At the GGA-PBEsol level, GaYF6 (R-3, #148) shows a calculated direct gap Eg,dir of 6.736 eV.
According to rev-vdW-DF2, NaHF (C2/m) has a calculated direct gap Eg,dir of 6.100 eV.